Calculated properties

| compound | symmetry | method | volume [Å³/atom] |
|---|---|---|---|
| tetragonal Sr2CuZnO4 | P4/mmm | DFT-PBEsol | 15.6 |
| Nb2CSi | Imm2 | DFT-PBEsol | 12.9 |
| rhombohedral ordered Mg0.75Zn0.25O | R-3m | MACE-MPA-0 (machine-learned potential) | 9.8 |
| orthorhombic Ta2HfSi6 | C222 | DFT-r2SCAN | 14.9 |